Task: estimate the LAK + Landauer transport result for the B-doped Σ3 (111)[11̄0] coherent twin grain boundary of fcc Cu (interstitial dopant, areal concentration 1.51×10¹⁸ m⁻²) (remark: the same calculation in r2SCAN missed its lab check on pure metals' clean boundaries; the solute hardly binds there; the solute's site lies off the boundary plane; may not be converged).
Answer: impurity-induced excess boundary resistance (resistance × area) 0.107 fΩ m², area-normalized resistance 0.133 fΩ m², ⟨R⟩, average electron reflection probability 12.9 % and areal Landauer conductance 0.9722 ×10¹⁵ S/m²

Task: estimate the r²SCAN + Landauer transport result for the bcc Mo Σ3 (111)[11̄0] symmetric tilt GB with Sc at the boundary (substitutional at Mo site, 5.82 solute atoms/nm²) (remark: this method missed its lab check on pure metals' clean boundaries; may not be converged).
Answer: impurity-induced excess boundary resistance (resistance × area) 0.613 fΩ m², area-normalized resistance 1.40 fΩ m², ⟨R⟩, average electron reflection probability 62.9 % and areal Landauer conductance 0.4494 ×10¹⁵ S/m²

Task: estimate the LAK + Landauer transport result for Cl at the asymmetric 35.4° grain boundary (1 -4 1)/(-11 -4 5) (Σ27) in L12 Al3Sc (lowest-energy configuration from the search, coverage 1.88 nm⁻²) (remark: the same calculation in r2SCAN missed its lab check on pure metals' clean boundaries; the solute changed the boundary's structure; a lower structure may exist).
Answer: impurity-induced excess boundary resistance (resistance × area) 0.33 fΩ m², area-normalized resistance 2.11 fΩ m², mean electron reflectivity seen from the (1 4̄ 1) grain 55.1 %, mean electron reflectivity seen from the (1̄1 4̄ 5) grain 54.0 % and areal Landauer conductance 0.2588 ×10¹⁵ S/m²

Task: estimate the LAK + Landauer transport result for B at the Σ7 (21-30)[0001] symmetric tilt grain boundary in hcp Ru (interstitial, 3.28 solute atoms per nm²) (remark: the same calculation in r2SCAN missed its lab check on pure metals' clean boundaries; the solute changed the boundary's structure; may not be converged).
Answer: impurity-induced excess boundary resistance (resistance × area) 0.162 fΩ m², area-normalized resistance 0.741 fΩ m², ⟨R⟩, average electron reflection probability 52.1 % and areal Landauer conductance 0.7026 ×10¹⁵ S/m²

Task: estimate the r²SCAN + Landauer transport result for N at an interstitial site of the Σ9(221)[11̄0] STGB in NiAl with the CsCl structure (4.06 at/nm² of solute) (remark: this method missed its lab check on pure metals' clean boundaries; a lower structure may exist; may not be converged).
Answer: impurity-induced excess boundary resistance (resistance × area) 0.54 fΩ m², area-normalized resistance 1.66 fΩ m², ⟨R⟩, average electron reflection probability 63.7 % and areal Landauer conductance 0.3845 ×10¹⁵ S/m²

Task: estimate the LAK + Landauer transport result for H at an interstitial site of the Σ9(221)[11̄0] STGB in RuAl with the CsCl structure (1.25 at/nm² of solute) (remark: the same calculation in r2SCAN missed its lab check on pure metals' clean boundaries; may not be converged).
Answer: impurity-induced excess boundary resistance (resistance × area) 0.038 fΩ m², area-normalized resistance 0.939 fΩ m², ⟨R⟩, average electron reflection probability 56.4 % and areal Landauer conductance 0.6004 ×10¹⁵ S/m²

Q: What does PBEsol + Landauer transport give for the S-doped Σ3 (111)[11̄0] coherent twin grain boundary of fcc Ir (substitutional at Ir site, 5.21 solute atoms/nm²) (remark: the same calculation in r2SCAN missed its lab check on pure metals' clean boundaries; may not be converged)?
A: The impurity-induced excess boundary resistance (resistance × area) is 0.495 fΩ m², the area-normalized resistance is 0.591 fΩ m², the ⟨R⟩, average electron reflection probability is 53.1 % and the areal Landauer conductance is 0.8982 ×10¹⁵ S/m².

Task: estimate the PBEsol + Landauer transport result for Co at the Σ5 (210)[001] symmetric tilt grain boundary of Rh (fcc) (substitutional at Rh site, 6.19 solute atoms/nm²) (remark: the same calculation in r2SCAN missed its lab check on pure metals' clean boundaries; what a magnetic solute adds depends strongly on the functional; may not be converged).
Answer: impurity-induced excess boundary resistance (resistance × area) 0.167 fΩ m², area-normalized resistance 0.485 fΩ m², ⟨R⟩, average electron reflection probability 53.2 % and areal Landauer conductance 1.097 ×10¹⁵ S/m²